compound; symmetry; case; functional; remark; result
orthorhombic TiTaNbN₃; Pmm2, no. 25; uniaxially strained by +2% along [001], zero transverse strain; DFT-PBEsol; -; "density of states within about 0.4 eV of the Fermi level 0.438 states/eV per atom; energy relative to the unstrained cell 6.650 meV/atom; uniaxial stress, positive in tension 10.68 GPa"
tetragonal Sr₃Hf₂TaO₉; P4/mmm, no. 123; -; DFT-PBEsol; -; density of states within about 0.4 eV of the Fermi level 0.143 states/eV per atom
monoclinic VNb₂TaO₈; P2/m, no. 10; +2% [100] uniaxial strain; DFT-PBE; doubtful; "density of states within about 0.4 eV of the Fermi level 0.568 states/eV per atom; spin polarisation near the Fermi level -3.27 %; largest spin moment on one atom 0.197 μB; energy relative to the unstrained cell 1.951 meV/atom"
Ni; I4/mmm; -; DFT-PBEsol; doubtful; density of states within about 0.4 eV of the Fermi level 2.112 states/eV per atom
TaV2ReS8; P2/m; on the lattice of TaW2ReS8; r²SCAN+D3(BJ); -; density of states within about 0.4 eV of the Fermi level 0.567 states/eV per atom
orthorhombic Ir₃CuAl₁₂; Pmm2, no. 25; 10 GPa; DFT (LDA); -; density of states within about 0.4 eV of the Fermi level 0.257 states/eV per atom
trigonal Ta₂TiCo₉; P-3m1, no. 164; +1.2% [0001] uniaxial strain; DFT-PBE; -; "density of states within about 0.4 eV of the Fermi level 1.213 states/eV per atom; energy relative to the unstrained cell 2.068 meV/atom; uniaxial stress, positive in tension 4.777 GPa"
NaNb4O5F; P4/mmm; +2% biaxial strain in the (001) plane, other dimensions held; optB88-vdW; -; "density of states within about 0.4 eV of the Fermi level 0.248 states/eV per atom; energy relative to the unstrained cell 15.78 meV/atom; mean in-plane stress, positive in tension 9.162 GPa"
rhombohedral W₂MoN₃; R32, no. 155; R32-type order, 58% pairs of dissimilar atoms; DFT-PBEsol; -; "density of states within about 0.4 eV of the Fermi level 0.526 states/eV per atom; energy relative to the R32 order with 67% unlike pairs -0.721 meV/atom"
orthorhombic NbW₂MoSe₈; Imm2, no. 44; (010) plane strained biaxially by +0.75%; optB88-vdW; doubtful; density of states within about 0.4 eV of the Fermi level 0.280 states/eV per atom
rhombohedral Ba₃Cr₂O₈; R-3m, no. 166; -; DFT-r2SCAN; doubtful; "density of states within about 0.4 eV of the Fermi level 0.401 states/eV per atom; spin polarisation near the Fermi level 100 %"
rhombohedral AlB₂As₃; R32, no. 155; -; PBE+D3; -; density of states within about 0.4 eV of the Fermi level 0.329 states/eV per atom